Simulation summary

1. CaF2 [Fm-3m], yttrium substitutional on calcium neighboring interstitial fluorine, in its lowest form at each charge: r2SCAN meta-GGA (remark: the supercell may bias an open shell's anisotropy; not checked against measurements) (dE_f/dε_∥)_min over orientations, (001) biaxial strain, tension positive, q = +1, EF = E_VBM -52 meV/%, biaxial strain coefficient of the defect formation energy ((001) plane, tensile positive), highest value over all orientations, charge state +1, Fermi energy at the valence-band edge -47 meV/%, minimum ∂E_form/∂ε over orientations, uniaxial tension along [110] with lateral relaxation, charge state +1, Fermi level at Ev -30 meV/%, upper limit over orientations of the formation energy vs. tensile strain slope, uniaxial stress along [110], charge +1, Fermi energy at the valence band edge 5 meV/%
2. Al2SiO5 glass, reaction Al-O + HBr → Al-Br + H-O of one molecule with one Al-O bond, at one 1.92 Å bond picked for a low transition state and for a low product, with the attacked Al bonded to 5 O, and the leaving O to 3 Al at angles of 124° and 127° to the bond, in the product: r2SCAN+rVV10 (remark: a learned potential made the glass; other bonds change too) separation between the Al under attack and the departing O 2.86 Å, distance from the molecule-derived Br to the attacked Al site 2.44 Å, distance of the transferred hydrogen atom from the molecule's bromine atom 2.02 Å, O···H distance (leaving atom to transferred atom) 1.00 Å
3. bond scission SiH2I2* → SiHI2* + H* on Ru/Si-terminated CsCl-structure RuSi(110) bearing 2.1 coadsorbed trimethylenemethane per nm², 0.97 nm² cell, tmm: trimethylenemethane: harmonic transition-state theory on r2SCAN+rVV10//rev-vdW-DF2 (remark: the same calculation in rev-vdW-DF2 missed its lab check on clean surfaces' barriers; the surface itself rearranges; the layer rearranges into a higher form than its reference, and a lower one may exist; the barrier may be too low, as DFT didn't follow the whole path) log10 of the reverse rate constant in s⁻¹ at 300 °C, per site at unit coverages 2.2, log10 of the unblocked reaction probability per gas-surface encounter at 300 °C (no blocking by the layer) 0.0
4. β-Si3N4 (10-10) surface without adsorbates, surface Si atom (bonded to 3 N, and to F of the adsorbate; 0.1 Å above the adsorbate-free surface's top heavy atom) beside intact adsorbed HF, coverage 0.76 per nm²: HSE06 ΔSCF on r2SCAN+rVV10 geometries (remark: its lab check passed, but had no case like this; at best metastable, as a reacted form is lower) Si 2p3/2 binding energy (referenced to the vacuum level of the adsorbate-free surface, calibrated to one measured line) 108.76 eV, ΔBE(Si 2p3/2) vs. the substrate peak 1.33 eV
5. aqueous oxidation of the Si-H bond of SiH(CH3)2-H (a cluster model of hydrogen-rich SiC or SiCO) by peracetic acid, 3 further explicit waters, etchant at 1 mol/L, one-step oxidation: ωB97M-V/C-PCM//B3LYP-D4 (remark: this method missed its lab check; probably too high, as this functional overestimates saddles with a long O-O bond) transition-state free energy at 25 °C referenced to infinitely separated reactants (Si–O and H–O bonds formed, Si–H and O–O bonds broken, 2 H transferred) 144.1 kJ mol⁻¹
6. the aqueous equilibrium [Ce(SO4)(H2O)7]²⁺ + SO4²⁻ ⇌ [Ce(SO4)2(H2O)5] + 2 H2O, ligand, in any protonation state: sulfate: ωB97M-V/SMD//B3LYP-D4 with 12 explicit outer waters (remark: this method missed its lab check; the method's mean absolute error on like measurements is 2.5 log units) base-10 logarithm of the binding constant K at 25 °C 7.0, standard Gibbs free energy of reaction at 25 °C -40.2 kJ mol⁻¹
7. bixbyite Y2O3, copper substitutional on yttrium, charge +2, spin 1, on the Y site with 6 O at a mean 2.28 Å, about C1 symmetry, nucleus: Cu with 4 O at 1.85 to 1.90 Å, part of the defect, 3.05 Å from the atom with the most spin: r2SCAN on HSE06 geometries (remark: not checked against measurements; a lower, rearranged state exists) ⁶³Cu NQCC (eQV_zz/h) 76.9 MHz
8. SiC [F-43m], Al on Si's site at the Si core of the 30° Shockley partial, Burgers vector 1/6⟨112⟩, line along ⟨110⟩, glide plane (111), core structure: glide set, with its core atoms paired along the line, one defect per 12.3 Å of line: r2SCAN meta-GGA (remark: this method missed its lab check in Si) segregation energy from the bulk (charge state -1) to the dislocation core (charge state +1), Fermi level at mid-gap, sign chosen so that positive means attraction 0.72 eV, binding energy to the dislocation in charge state -1 (positive = attractive) 0.43 eV
9. SiO2 on (11-20) 4H-SiC, O atom (bonded to 2 Si at 1.61 Å with an angle of 164°; 2.0 Å from the defect's centre; 4.1 Å into the amorphous SiO2 from the interface) at an O vacancy (charge 0; 4.4 Å into the amorphous SiO2 from the interface) in a stack: HSE06 ΔSCF (remark: atoms' shifts narrowly missed their lab check; one small model of the interface) O 1s chemical shift relative to the same atom in the absence of the defect -0.03 eV
10. (100)-oriented anatase TiO2/HfO2 superlattice, 3 and 1 cation planes in turn, stress-free, space group P21/m: DFT (PBEsol) (remark: not checked against measurements) lowest zone-center optical phonon frequency of the 48-atom cell without LO-TO splitting 40 cm⁻¹, highest optic-mode wavenumber at the Brillouin-zone centre (cell of 48 atoms, LO–TO splitting omitted) 861 cm⁻¹
11. reaction Rh(CH3C(O)CHC(CH2)O)(cod)* → Rh(cod)* + CH3C(O)CHC(CH2)O* on Rh(100), cod: 1,5-cyclooctadiene: rev-vdW-DF2 (remark: the saddle has no imaginary mode on a rigid slab; the barrier may be too low, as DFT didn't follow the whole path) breaking Rh-O bond distance at the TS 2.60 Å, net charge on the adsorbate at the saddle point (Bader partitioning) -0.64 e, ZPE correction to the forward barrier 0.01 eV
12. c-Si, substitutional indium neighboring substitutional platinum, in its lowest form at each charge: r2SCAN meta-GGA transition level ε(1+/0) measured from the VBM 0.29 eV, dε(+1/0)/dP, referenced to the VBM -1 meV/GPa, pressure coefficient of the (+1/0) transition level relative to the conduction band, as depth below the CBM -17 meV/GPa
13. BP [F-43m], P on B's site at the P core of the 30° Shockley partial, Burgers vector 1/6⟨112⟩, line along ⟨110⟩, glide plane (111), core structure: glide set, with its core atoms paired along the line, one defect per 12.8 Å of line: HSE06 on r2SCAN geometries (remark: not checked against measurements) bulk defect level (+1/0) above Ev 1.65 eV
14. amorphous In-Ga oxide (In:Ga = 1:1), In atom (bonded to 5 O; 2.93 Å from the defect) at an O vacancy (charge +2; the missing O was bonded to 3 In; nearest metals In at 2.7 Å, In at 2.7 Å, Ga at 2.8 Å, In at 2.9 Å and In at 3.2 Å): HSE06 on r2SCAN geometries (remark: such values missed their lab check, which had only other elements; a learned potential made the glass) ¹¹⁵In nuclear quadrupole coupling constant (C_Q) 273 MHz
15. Mo(CO)6 adsorbed on fluorinated bixbyite In2O3(111), with 3.4 bridging F per nm², coverage 0.56 per nm², intact: ωB97M-V//r2SCAN+rVV10 (remark: not checked against measurements) Ead (negative values indicate attraction to the surface) -0.73 eV
16. Ni(CH3CH(CH2)CH3)(tmeda)Cl adsorbed on Al-terminated Ni2Al3(10-11), tmeda: tetramethylethylenediamine: r2SCAN+rVV10//rev-vdW-DF2 (remark: the same calculation in rev-vdW-DF2 missed its lab check; may include the slab's own magnetism; some starts fell apart, so it may be short-lived) formation energy referenced to solid Ni and gas-phase CH4, NH3, HCl and H2 7.39 eV